Simulation summary

* a free-standing (100) film of 6 cation layers cut from antipolar orthorhombic (Pbca) HfO2, indexed on a 10.0 × 5.2 × 5.0 Å cell, with 1 × (O replaced by NH) on each face per 26 Å² cell: HSE06 on r2SCAN+rVV10 geometries (remark: not checked against measurements; sensitive to the arrangement of H; the k-mesh can miss a band edge) E_vac − E_CBM(bulk) averaged over both faces 1.77 eV
* freestanding (101)-oriented Hf0.5Zr0.5O2 thin film 8 cation layers thick, cut from the ferroelectric orthorhombic Pca2_1 phase, polar axis [001], Hf planes alternating with Zr planes, NH-for-O substitution at a coverage of 1 per 37 Å² on each surface: HSE06 on r2SCAN+rVV10 geometries (remark: not checked against measurements; sensitive to the arrangement of H; the k-mesh can miss a band edge) depth of the bulk conduction band minimum below the vacuum level of the positive polar face 0.39 eV, Eea relative to the bulk conduction-band edge (negatively polarised face) 2.08 eV
* freestanding (011)-oriented monoclinic ZrO2 (P21/c) thin film with a thickness of 8 cation layers, 3 HCl adsorbed on each surface per 38 Å² cell: r2SCAN+rVV10 (remark: not checked against measurements; sensitive to the arrangement of H; the k-mesh can miss a band edge) E_vac − E_CBM(bulk) averaged over both faces 3.87 eV